At the DFT-r2SCAN level, an O atom (bonded to 1 In, 1 Ga and 2 Zn; 3.28 Å from the defect) at interstitial H (charge -1; as H on metal; nearest metals Zn at 1.7 Å, Ga at 1.9 Å, In at 3.0 Å, In at 3.3 Å and Zn at 3.4 Å) in non-crystalline InGaZnO<sub>4</sub> (remark: such values missed their lab check; a learned potential made the glass; usually not the lowest form at this charge) shows a quadrupole coupling C_Q of ¹⁷O of 2.91 MHz and a field-gradient asymmetry η of 0.77.